DFT results

When GaZn$_2$Cu$_5$ (No. 139) is calculated with DFT-PBEsol, the density of states within about 0.2 eV of the Fermi energy is 0.281 states/eV per atom. When CoPt$_7$ (No. 225) is calculated with HISS, the density of states within about 0.2 eV of the Fermi energy is 0.424 states/eV per atom, the spin polarisation in the vicinity of the Fermi level is -32.56 % and the maximum local spin moment is 2.549 μ_B. We ran DFT-r2SCAN on InNi$_2$CoSb (No. 187) (+0.75% [1$\bar{1}$00] uniaxial strain) and found that its density of states within about 0.2 eV of the Fermi energy is 0.857 states/eV per atom, its strain-induced change in total energy is 0.312 meV atom⁻¹ and its σ$_{uniaxial}$ (tensile > 0) is 1.006 GPa. We ran rMGGAC on Al$_3$PtRu$_2$ (No. 123) (at p = 20 GPa) and found that its density of states within about 0.2 eV of the Fermi energy is 0.352 states/eV per atom. We ran r²SCAN+rVV10 on La2Cr2CSi2 (I4/mmm) (at 4 GPa) and found that its density of states within about 0.2 eV of the Fermi energy is 0.758 states/eV per atom. When PoCl2 (P4/mmm) (started as P4/mmm) is calculated with DFT-r2SCAN, the density of states within about 0.2 eV of the Fermi energy is 0.495 states/eV per atom, the average Fermi velocity is 8.289 10⁵ m/s, the elastic stiffness coefficient c$_{11}$ is 91.44 GPa, the elastic stiffness coefficient c$_{13}$ is 30.75 GPa and the elastic stiffness coefficient c$_{33}$ is 95.33 GPa. When Nd$_3$GeN (No. 221) is calculated with DFT (LDA), the density of states within about 0.2 eV of the Fermi energy is 5.577 states/eV per atom, the spin polarisation in the vicinity of the Fermi level is 94.28 % and the maximum local spin moment is 3.286 μ_B. We ran DFT-PBEsol on WTa$_3$B$_3$ (No. 160) (+2.25% [0001] uniaxial strain) and found that its density of states within about 0.2 eV of the Fermi energy is 0.427 states/eV per atom, its strain-induced change in total energy is 5.467 meV atom⁻¹ and its σ$_{uniaxial}$ (tensile > 0) is 6.383 GPa. When Al$_3$Cu$_2$IrSc$_3$ (No. 189) is calculated with WC, the density of states within about 0.2 eV of the Fermi energy is 0.924 states/eV per atom. We ran DFT-HSE06 on MoW$_2$ (No. 63) ((001)-plane biaxial strain: +2.4%, cell clamped out of plane) and found that its density of states within about 0.2 eV of the Fermi energy is 0.360 states/eV per atom. We ran DFT-r2SCAN on CoWAs2 (P63/mmc) and found that its density of states within about 0.2 eV of the Fermi energy is 0.498 states/eV per atom, its shear modulus (VRH average) is 108.3 GPa, its Young's modulus (Voigt–Reuss–Hill average) is 273.6 GPa, its elastic stiffness coefficient c$_{11}$ is 295.9 GPa, its elastic stiffness coefficient c$_{12}$ is 121.4 GPa and its elastic stiffness coefficient c$_{13}$ is 141.0 GPa. We ran WC on Pt$_3$Pd$_3$V$_2$ (No. 69) and found that its density of states within about 0.2 eV of the Fermi energy is 1.144 states/eV per atom, its spin polarisation in the vicinity of the Fermi level is 80.83 % and its maximum local spin moment is 1.342 μ_B. When Zn$_2$Pd$_2$Co$_2$ZrHf (No. 115) is calculated with DFT-PBEsol, the density of states within about 0.2 eV of the Fermi energy is 0.634 states/eV per atom. When NbRbCsCl$_4$Br$_2$ (No. 119) is calculated with SCAN, the density of states within about 0.2 eV of the Fermi energy is 1.204 states/eV per atom. When rutile ruthenium dioxide is calculated with TPSS, the density of states within about 0.2 eV of the Fermi energy is 0.543 states/eV per atom. We ran DFT (LDA) on Ga$_4$Ca$_2$Sr (No. 71) and found that its density of states within about 0.2 eV of the Fermi energy is 0.623 states/eV per atom. We ran DFT-r2SCAN on GaHf$_4$GeSi$_2$ (No. 187) and found that its density of states within about 0.2 eV of the Fermi energy is 0.423 states/eV per atom, its shear modulus (VRH average) is 40.54 GPa, its Young's modulus (Voigt–Reuss–Hill average) is 108.6 GPa, its elastic stiffness coefficient c$_{11}$ is 127.1 GPa, its elastic stiffness coefficient c$_{12}$ is 91.04 GPa and its elastic stiffness coefficient c$_{13}$ is 105.7 GPa. When Hf$_3$SSe$_2$Te$_3$ (No. 156) ((0001) plane strained biaxially by +0.8%) is calculated with rev-vdW-DF2, the density of states within about 0.2 eV of the Fermi energy is 0.225 states/eV per atom, the strain-induced change in total energy is 1.021 meV atom⁻¹ and the avg. in-plane stress (+ = tension) is 0.793 GPa. When ordered InAs$_{0.5}$Sb$_{0.5}$ (No. 129) (input structure in space group P4/nmm) is calculated with DFT-HSE06 (remark: doubtful), the density of states within about 0.2 eV of the Fermi energy is 0.276 states/eV per atom. When AgCo4 (I4/m) (-3% biaxial strain in the (001) plane) is calculated with DFT-r2SCAN, the density of states within about 0.2 eV of the Fermi energy is 0.805 states/eV per atom, the spin polarisation in the vicinity of the Fermi level is -69.20 % and the maximum local spin moment is 1.873 μ_B. We ran r²SCAN+SOC on RhCdSi$_2$ (No. 129) and found that its density of states within about 0.2 eV of the Fermi energy is 0.281 states/eV per atom. When ZnPbTi4N2 (P-6m2) is calculated with WC, the density of states within about 0.2 eV of the Fermi energy is 0.617 states/eV per atom. We ran DFT-PBEsol on RuB (ruthenium monoboride) (No. 187) (+1.6% [11$\bar{2}$0] uniaxial strain) and found that its density of states within about 0.2 eV of the Fermi energy is 0.285 states/eV per atom, its average Fermi velocity is 6.475 10⁵ m/s, its strain-induced change in total energy is 3.591 meV atom⁻¹ and its σ$_{uniaxial}$ (tensile > 0) is 7.124 GPa. We ran DFT-PBEsol on Ru3Co3Ni2 (Immm) (on the lattice of Fe3Co3Ni2) and found that its density of states within about 0.2 eV of the Fermi energy is 1.498 states/eV per atom, its spin polarisation in the vicinity of the Fermi level is -33.87 % and its maximum local spin moment is 1.217 μ_B.